With r²SCAN, we obtain for Nb impurity at the Σ5 (310)[001] symmetric tilt grain boundary in face-centered cubic Cu (ground-state solute position, one solute per 0.81 nm² of boundary) a solute-to-nearest-Cu distance for the Nb solute of 2.67 Å, a net atomic charge of the Nb solute (Bader) of 1.22 e, a μ_Hirshfeld(Nb solute) of 0.00 μ_B and a site volume of the Nb solute from Voronoi tessellation of 14.8 Å³.